## Zr3NiIr2GaAl2 (Amm2, No. 38)
r2SCAN results
Ni–Al nearest-neighbor distance: 2.46 Å
Ni–Ga nearest-neighbor distance: 2.48 Å
Ir–Al nearest-neighbor distance: 2.70 Å
Zr–Ir nearest-neighbor distance: 2.75 Å

## Mn2Pd5Au (Pbam, No. 55)
r2SCAN results
magnetic polarization J: 0.90 T
spin polarisation at the Fermi level: -33 %